Simulation summary

Ra4BiP3H4 in R3m by r2SCAN -> harmonic mean of the directional hole effective masses 0.291 m₀
Mg4Cu2In in R-3m by r2SCAN -> E_f 0.0 eV/atom
Zn2SeTe in P3m1 by HSE06 -> calculated minimum direct energy gap 1.480 eV, harmonic mean of the directional hole effective masses 0.288 m₀; vs experiment: ZnSe0.5Te0.5 (alloy, F-43m): band gap = 2.12 eV
stannite Cu2HgSnS4 by PET-OMAD-S (machine-learned potential) -> lowest zone-center optical phonon frequency (negative if imaginary) 41.12 cm^-1
AgAl2O3Cl in Cm by optB88-vdW -> volume 15 Å³ per atom
half-Heusler ZrPtSn, ε = +3% along [001], all other strain components zero by BEEF-vdW (remark: without LO-TO splitting) -> maximum zone-center phonon frequency (no LO-TO splitting) 173 cm^-1
Na2SrSiO4 in I-42m by r2SCAN -> m_e* 0.44 m₀
zinc-blende CdS in F-43m, +1% uniaxial strain along [001] by PBEsol -> strain-induced change in total energy 0.217 meV/atom, uniaxial stress (+ tensile, − compressive) 0.286 GPa